## BaCa2ZnSnSiO8 in P3, #143
rigid-ion Morse (force field) results
lowest optical phonon frequency at Γ (imaginary shown as negative): 64.07 cm⁻¹

## Ta2Sb2SO in P-1, #2
MACE-MPA-0 (machine-learned potential) results
lowest optical phonon frequency at Γ (imaginary shown as negative): 48.62 cm⁻¹

## Ga6In2N in Fm-3m
PET-OMat-S (machine-learned potential) results
lowest optical phonon frequency at Γ (imaginary shown as negative): -122.5 cm⁻¹

## TaIrP in Pnma
PET-MAD-S 1.6 (machine-learned potential) results
lowest optical phonon frequency at Γ (imaginary shown as negative): 51.23 cm⁻¹

## Sn5STe4 in R-3m, #166
MACE-MPA-0 (machine-learned potential) results
lowest optical phonon frequency at Γ (imaginary shown as negative): -37.29 cm⁻¹

## Na3PuO4 in Fmmm, #69, +3.6% biaxial (001) strain at constant perpendicular cell length
PET-OMat-S (machine-learned potential) results
lowest optical phonon frequency at Γ (imaginary shown as negative): 34.80 cm⁻¹

## CdCrRh2 in P4/mmm
HSE06 results
lowest optical phonon frequency at Γ (imaginary shown as negative): 104.1 cm⁻¹

## Sr2Zr3O8 in C2/m, #12
r2SCAN+D3(BJ)-ATM results
lowest optical phonon frequency at Γ (imaginary shown as negative): 105.5 cm⁻¹
average high-frequency dielectric constant: 3.659
polarization-averaged long-wavelength refractive index: 1.913

## VFePdNi in P2/m
r2SCAN results
remark: doubtful
lowest optical phonon frequency at Γ (imaginary shown as negative): 109.9 cm⁻¹

## Li2InGaSe4 in I-42m, #121
PET-OMAD-S (machine-learned potential) results
lowest optical phonon frequency at Γ (imaginary shown as negative): 42.82 cm⁻¹

## TiRu2Ni in I-4m2, #119
PBEsol results
lowest optical phonon frequency at Γ (imaginary shown as negative): 161.1 cm⁻¹

## VFe5 in Cmmm, #65
PET-OMat-S (machine-learned potential) results
lowest optical phonon frequency at Γ (imaginary shown as negative): 148.1 cm⁻¹

## HfCoIn5 in P4/mmm
HSE06 results
lowest optical phonon frequency at Γ (imaginary shown as negative): 74.25 cm⁻¹

## K5CuAs2 in R-3m, #166
PBEsol results
lowest optical phonon frequency at Γ (imaginary shown as negative): 49.96 cm⁻¹

## Cu3AlS4 in I-42m
MACE-MPA-0 (machine-learned potential) results
lowest optical phonon frequency at Γ (imaginary shown as negative): 88.37 cm⁻¹

## In2B2N3P in Imm2
PET-OMat-S (machine-learned potential) results
lowest optical phonon frequency at Γ (imaginary shown as negative): -367.1 cm⁻¹

## hexagonal La2O2S in P-3m1, #164, +4.5% biaxial (0001) strain at constant perpendicular cell length
r2SCAN results
lowest optical phonon frequency at Γ (imaginary shown as negative): 87.88 cm⁻¹

## COS in R3m, #160
r2SCAN+D3(BJ) results
lowest optical phonon frequency at Γ (imaginary shown as negative): 103.4 cm⁻¹

## Mn2IrCo2PtAl2 in P-4m2, #115
PBEsol results
lowest optical phonon frequency at Γ (imaginary shown as negative): 94.37 cm⁻¹

## YRuO3 in Pnma
SevenNet-0 (machine-learned potential) results
lowest optical phonon frequency at Γ (imaginary shown as negative): 61.82 cm⁻¹

## Mn3FePd4 in P4/mmm
rVV10 results
remark: not the ground state
lowest optical phonon frequency at Γ (imaginary shown as negative): 66.32 cm⁻¹

## Zr5Cd2C3 in R-3m, #166
PET-MAD-S 1.6 (machine-learned potential) results
lowest optical phonon frequency at Γ (imaginary shown as negative): 24.04 cm⁻¹

## ZrTa6C7 in C2/m, #12
PET-MAD-S 1.6 (machine-learned potential) results
lowest optical phonon frequency at Γ (imaginary shown as negative): 78.09 cm⁻¹

## La2AgPb in Fm-3m, #225
PBEsol results
lowest optical phonon frequency at Γ (imaginary shown as negative): 53.14 cm⁻¹